Calculated properties

When Y2Pd5Au (space group No. 55) is calculated with r²SCAN, the reflectance (450 nm) is 58 %, the reflectance (550 nm) is 55 %, the reflectance (633 nm) is 54 % and the reflectance (650 nm) is 54 %.
We ran r²SCAN on Sc2PdAl6 (space group P-3m1) and found that its reflectance (450 nm) is 54 %, its reflectance (550 nm) is 58 %, its reflectance (633 nm) is 59 % and its reflectance (650 nm) is 59 %.